Computed values

## cubic La2BaO4 (Fd-3m, No. 227)
HSE06+BSE results
index of refraction n at a wavelength of 589 nm accounting for electron-hole attraction: 2.030